Calculated properties

With hybrid DFT (HSE06), we obtain for Ba$_{2}$SrBr$_{6}$ (P-62m, #189) a theoretical band gap of 4.8 eV. Calculations on BaMgAg$_{2}$V$_{2}$O$_{8}$ (P-3, #147) with LAK (remark: doubtful: it includes the strain energy of another functional's geometry) yield an E$_{f}$ of -2.5 eV/atom. Calculations on Ti$_{2}$NbMn$_{3}$ (P4/mmm, #123) (ε_[001] = -2.25%, uniaxial) with DFT (r2SCAN) (remark: doubtful: the k-mesh, or the interpolation on it, may be too coarse) yield a near-Fermi-level density of states (DOS, window half-width ≈ 0.2 eV) of 0.911 states/eV per atom. With MS-PBEl, we obtain for TiCu$_{2}$Ga$_{5}$ (I4/mmm, #139) ((001) plane strained biaxially by +1%) a near-Fermi-level density of states (DOS, window half-width ≈ 0.2 eV) of 0.293 states/eV per atom. Calculations on WNiRu$_{3}$ (Cm, #8) with RPA@r2SCAN yield an E$_{f}$ of 0.1 eV/atom. With DFT (r2SCAN), we obtain for Ir$_{2}$CoPdSi$_{2}$ (P3m1, #156) (under biaxial strain of -3% in the (0001) plane, other dimensions fixed) a mean nearest-neighbour distance of 2.378 Å, a distance from cobalt to the closest atom in its first coordination shell of 2.273 Å and a first-shell Co bond distance (max.) of 2.837 Å. With DFT (PBEsol), we obtain for MnCo2Ga3 (P4/mmm) a c$_{13}$ of 153.6 GPa, a c$_{33}$ of 190.6 GPa, a c$_{44}$ of 120.1 GPa, a maximum atom-resolved spin moment of 2.348 μB, a Voigt-Reuss-Hill Poisson ratio ν$_{VRH}$ of 0.305 and a polycrystalline longitudinal sound velocity of 5.616 km/s. Calculations on CuAsS (Pbcn) with PET-OMat-S (machine-learned potential) yield a lowest optical phonon frequency at Γ (imaginary shown as negative) of 30.23 cm^-1. Calculations on CaYSe2 (R-3m) (+1.5% biaxial strain in the (0001) plane) with PET-MAD-S 1.6 (machine-learned potential) yield a strain energy of 3.249 meV atom⁻¹ and an average in-plane stress (tensile positive) of 1.395 GPa. With DFT (PBEsol), we obtain for MgYCu$_{2}$ (P6$_{3}$/mmc, #194) (P = 5 GPa) a theoretical band gap of 0.0 eV. With r2SCAN+D3(BJ), we obtain for La$_{4}$PdPS$_{2}$ (P2/m, #10) a near-Fermi-level density of states (DOS, window half-width ≈ 0.2 eV) of 0.580 states/eV per atom. With r2SCAN+D3(BJ), we obtain for C$_{14}$H$_{8}$CuAs$_{6}$O$_{2}$ (P-1, #2) (P = 3 GPa) a near-Fermi-level density of states (DOS, window half-width ≈ 0.4 eV) of 0.092 states/eV per atom. With DFT (PBEsol), we obtain for Cu$_{4}$Al (P2$_{1}$3, #198) (under biaxial strain of +3% in the (001) plane, other dimensions fixed) a reflectance at 589 nm of 68.74 %, an index of refraction at 589 nm of 2.385, an extinction coefficient κ (λ = 589 nm) of 4.366, an index of refraction at 193 nm of 1.104 and an extinction coefficient κ (λ = 193 nm) of 1.765. Calculations on C$_{4}$H$_{5}$BrN$_{2}$O (P-1, #2) (P = 1 GPa) with HSE12+SOC yield a theoretical minimum direct energy gap of 5.310 eV and a hole effective mass m$_{h}$* harmonically averaged over directions of 2.646 mₑ. With DFT (PBEsol), we obtain for NbVSe$_{5}$ (P4/nmm, #129) a theoretical band gap of 0.0 eV. Calculations on Co$_{3}$Ni$_{2}$AgIn$_{2}$ (R3m, #160) with PET-OMat-S (machine-learned potential) yield an E$_{f}$ of 0.2 eV/atom. With HSE12s, we obtain for AuGeSb (F-43m, #216) (ε_[110] = +1%, uniaxial) a near-Fermi-level density of states (DOS, window half-width ≈ 0.2 eV) of 0.196 states/eV per atom and a ⟨v$_{F}$⟩ of 8.721 10⁵ m/s. Calculations on ZnSnS (P3m1) with DFT (PBEsol) yield a near-Fermi-level density of states (DOS, window half-width ≈ 0.2 eV) of 0.334 states/eV per atom and a ⟨v$_{F}$⟩ of 8.458 10⁵ m/s. With DFT (PBEsol), we obtain for AlPS$_{2}$Se$_{2}$ (P1, #1) a lowest optical phonon frequency at Γ (imaginary shown as negative) of 69.70 cm^-1, an average high-frequency dielectric constant of 6.333 and a n$_{∞}$ (orientational average) of 2.517. With MS-B86bl, we obtain for Ga$_{2}$Al$_{4}$AsSb$_{5}$ (Pmm2, #25) a volume per atom of 29 Å3/atom. Calculations on WIr2Co (Ama2) with DFT (r2SCAN) yield a Voigt-Reuss-Hill Poisson ratio ν$_{VRH}$ of 0.275, a polycrystalline longitudinal sound velocity of 5.393 km/s, a speed of sound (shear waves, polycrystal) of 3.004 km/s and a Debye temperature from elastic constants of 416.4 K. With DFT (r2SCAN), we obtain for CsHTe (P21/m) a theoretical minimum direct energy gap of 2.959 eV. Calculations on Au$_{3}$Ag$_{4}$Zn$_{2}$In$_{3}$ (P3m1, #156) with hybrid DFT (HSE06) yield a near-Fermi-level density of states (DOS, window half-width ≈ 0.4 eV) of 0.288 states/eV per atom. Calculations on Cs$_{2}$SiCl$_{5}$Br (I4mm, #107) with mBEEF yield a volume per atom of 33 Å3/atom. With PBEsol+DMFT, we obtain for A15 Mo3Sn (Pm-3n) a maximum dynamically screened moment of a d shell in the paramagnetic state of 0.064 μB, a largest instantaneous d-shell magnetic moment of 1.768 μB and a quasiparticle mass renormalisation of 1.123. Calculations on ZrP$_{12}$ (Fm-3m, #225) with HISS yield a volume per atom of 19 Å3/atom. Calculations on BaRu$_{2}$AsP (I4mm, #107) with r2SCAN-L yield a volume per atom of 21 Å3/atom. Calculations on ZrSnSe$_{4}$ (Imm2, #44) with r2SCAN+rVV10 yield a volume per atom of 27 Å3/atom. Calculations on V3Re3Sb2 (R32) with AM05 yield a near-Fermi-level density of states (DOS, window half-width ≈ 0.2 eV) of 0.774 states/eV per atom. Calculations on Nb4CrFe3 (P4/mmm) with DFT (PBEsol) yield a net spin moment of 0.3 μB per atom. With DFT (PBEsol), we obtain for CoIr$_{5}$Si$_{3}$ (I-4m2, #119) a near-Fermi-level density of states (DOS, window half-width ≈ 0.2 eV) of 0.968 states/eV per atom, a G$_{Hill}$ of 69.04 GPa, a VRH-averaged elastic modulus E of 190.1 GPa, a c$_{11}$ of 347.3 GPa, a c$_{12}$ of 257.8 GPa and a c$_{13}$ of 169.7 GPa. With hybrid DFT (HSE06), we obtain for Zn$_{3}$S$_{2}$Se (P-4m2, #115) an E$_{f}$ of -0.9 eV/atom.